Computed values

near-interface C_O with added H in a-SiO2/a-InGaZnO4 (model 2), 1.7 Å into the a-SiO2 from interface 1
functional: HSE
remark: one site in one model; a metastable level; the passivant doesn't stay bonded at the defect; includes a wider rearrangement of the stack; its depth differs with its charge; this method missed its lab check
Fermi level above the amorphous InGaZnO4 VBM at which charge states +3 and +2 have equal formation energy: 1.54 eV